LaRh2B2C (space group I4/mmm) | MACE-MPA-0 (machine-learned potential) | atomic volume: 13.1 Å³/atom
InSbTeSSe (space group Pm, no. 6) | optB88-vdW | atomic volume: 32.1 Å³/atom